First-principles data

r²SCAN predicts that Mo3YO6 (P-1) has a bulk modulus B0 of 169 GPa.
r²SCAN gives NiB48As8 (Cm) a magnetization M of 0.00 μB/atom.